## orthorhombic Mn2MoC2 in Cmcm, (130) facet
DFT (r2SCAN) results
work function Φ: 4.30 eV

## tetragonal Zr2O2Te in I4/mmm, (103) facet
DFT (r2SCAN) results
work function Φ: 3.00 eV

## cubic SnInV6 in Pm-3, (210) facet
DFT (r2SCAN) results
work function Φ: 4.22 eV

## hexagonal Os2Re2WC2 in P6_3/mmc, (0001) facet
DFT (r2SCAN) results
work function Φ: 5.17 eV

## tetragonal BiGaMn2 in P4/nmm, (001) facet
DFT (r2SCAN) results
work function Φ: 4.50 eV

## cubic AuReTa6 in Pm-3, (312) facet
DFT (r2SCAN) results
work function Φ: 4.06 eV

## orthorhombic FeMn in Pmmn, (021) facet
DFT (r2SCAN) results
work function Φ: 3.80 eV

## tetragonal Heusler FeRh2Sb, (114) facet
DFT (r2SCAN) results
work function Φ: 4.33 eV

## rhombohedral Sn2Ru4TaLu in R-3m, (0001) facet
DFT (r2SCAN) results
work function Φ: 2.81 eV

## bcc iron in Im-3m, (100) facet
DFT (r2SCAN) results
work function Φ: 3.73 eV
lab value: work function = 4.68 eV (bcc, single crystal, (100) face)

## full-Heusler CrCo2Ge, (110) facet
r2SCAN+rVV10 results
work function Φ: 4.66 eV

## L21 SnFeNi2, (331) facet
DFT (r2SCAN) results
work function Φ: 4.34 eV

## cubic TaBaO3 in Pm-3m, (111) facet
DFT-PBEsol results
work function Φ: 2.74 eV

## cubic MnCrTi2 in Fm-3m, (210) facet
DFT (r2SCAN) results
work function Φ: 3.82 eV

## tetragonal Pd3Ni2 in P4/nmm, (001) facet
DFT (r2SCAN) results
work function Φ: 4.87 eV

## Y2Cr2C3 in C2/m, (20-1) surface
DFT (r2SCAN) results
work function Φ: 3.19 eV

## cubic ZnPd2Ni in Fm-3m, (301) facet
DFT (r2SCAN) results
work function Φ: 4.49 eV

## monoclinic Sc3B4C in C2/m, (11-2) facet
DFT (r2SCAN) results
work function Φ: 3.08 eV

## inverse Heusler SnNiMn2, (110) facet
DFT (r2SCAN) results
work function Φ: 4.33 eV

## L12 Pt3Mn in Pm-3m, (111) facet
DFT (r2SCAN) results
work function Φ: 5.14 eV

## tetragonal GaRu3Ge2 in P4/mmm, (110) facet
DFT (r2SCAN) results
work function Φ: 4.77 eV

## cubic Cs2SbBr6 in Fm-3m, (110) facet
DFT (r2SCAN) results
work function Φ: 5.67 eV

## Mn2Ir3Al2 in I4/mmm, (107) surface
DFT (r2SCAN) results
work function Φ: 4.73 eV

## Fe3Ge in Pm-3m, (211) surface
DFT (r2SCAN) results
work function Φ: 4.46 eV